crystal & symmetry & method & lattice constant a [Å] & lattice constant c [Å] & density [g/cm³] & mean distance to the nearest neighbour [Å] & shortest distance between two atoms [Å] \\
\hline
Ge$_4$Si$_3$C & P3m1 & DFT (r2SCAN) & 3.748 & 12.41 & 4.252 & 2.242 & 2.000 \\